(2×2)-O/Ru(0001) (0.25 ML, hcp hollow), surface Ru atom (bonded to H and 9 Ru, and to C of the adsorbate; 1.2 Å below the adsorbate-free surface's top heavy atom) beside intact adsorbed Ru(EtCp)2, adsorbed at an areal density of 0.99/nm² by r2SCAN ΔSCF on r2SCAN+rVV10 geometries (remark: its lab check passed, but had no case like this) -> BE(Ru 3d5/2) relative to the Fermi edge with single-line experimental calibration 279.60 eV, Ru 3d5/2 CLS relative to the substrate component -0.39 eV, initial-state contribution to the Ru 3d5/2 core-level shift relative to the substrate peak -0.39 eV, final-state (screening) contribution to the Ru 3d5/2 binding energy shift from the substrate line 0.00 eV